Simulation summary

a-SiO$_2$ slab with 4.1 surface OH per nm², reaction O-H* + RuO4 → O-RuO3(OH)* at a full inhibitor layer of 2,2,6,6-tetramethyl-3,5-heptanedione (enol) (bound by Hthd + OH* → C11H19O2* + H2O; 1.4 per nm²), 1.45 nm² cell, gas at 10 Pa; transition-state theory on rev-vdW-DF2//r2SCAN+rVV10 (remark: not checked against measurements; one patch of a glass that a learned potential made; the product can fall back, so it assumes a further step that takes 1 s; the reference layer relaxed to a lower form; the slab has a lower form; with estimated vibrations); log10(r$_{net}$ / s⁻¹) per site at 150 °C, competing reactions neglected: -21.6; log10(r$_{net}$ / s⁻¹) per site at 250 °C, competing reactions neglected: -19.8; log10(r$_{net}$ / s⁻¹) per site at 350 °C, competing reactions neglected: -18.6